Simulation summary

Within rev-vdW-DF2, WH2Cp adsorbed on W(110) is found to have a q_ads (Bader) of -0.34 e, an adsorption-induced work function shift Δφ for a surface area of 1.14 nm² per adsorbate of -0.86 eV and a highest-frequency harmonic mode of the adsorbate of 3157 cm-1.

The reaction O-H* + HfI4 → O-HfI3* + HI at a full inhibitor layer of butanethiol (bound by BuSH + OH* → C4H9S* + H2O; 3.3 per nm²), less one molecule per cell, on amorphous HfO2 with 6.7 OH/nm² (1.19 nm² periodic slab, gas held at 10 Pa) was studied in transition-state theory on ωB97M-V//r2SCAN+rVV10 (remark: not checked against measurements; one patch of a glass that a learned potential made; the separated products may be too high; with estimated vibrations), where its E_A (Arrhenius) for volatile product desorption at 250 °C equals 0.42 eV and its common logarithm of k_des in s⁻¹ for the volatile product at 250 °C equals 11.5.

solid Cu2(C10H21N2)2 (C10H21N2 has SMILES CCC(C)N=C(C)[N-]C(C)CC) (molecular crystal in C2/c with Z = 2 in the primitive cell, ordered approximant of a disordered structure) was studied in r2SCAN+rVV10//rev-vdW-DF2 (remark: the same calculation in rev-vdW-DF2 missed its lab check on differences between like compounds; melting and decomposition are ignored; the crystal's structure is less sure, from a coarse mesh; a very soft mode may overstate the entropy and pressure), where its log10 of the 25 °C saturation vapor pressure in Pa equals -6.8, its log10 of the 125 °C saturation vapor pressure in Pa equals -0.5, its log10 of the 175 °C saturation vapor pressure in Pa equals 1.5, its log10 of the 225 °C saturation vapor pressure in Pa equals 3.2 and its solid–vapour equilibrium temperature at 1 Torr equals 465 K.

(ethylcyclopentadienyl)(pyrrolyl)ruthenium adsorbed on a full inhibitor layer of acetic acid (bound by AcOH + NH2* → C2H3O2* + NH3; 4.3 per nm²), less one molecule per cell, on amorphous Si3N4 surface with 4.3 NH2 nm⁻² and 4.3 NH nm⁻² (1.16 nm² periodic slab, gas held at 10 Pa) was studied in transition-state theory on r2SCAN+rVV10 (remark: not checked against measurements; one patch of a glass that a learned potential made; the slab has a lower form; with estimated vibrations), where its log10 of the equilibrium site occupancy (fraction of sites) by the intact molecule at 250 °C, neglecting reactions equals -4.8.